Simulation summary

crystal; symmetry; theory; calculated band gap [eV]
monoclinic Ga₂AlPd₃O₆; No. 12; HSE06 hybrid DFT; 0.0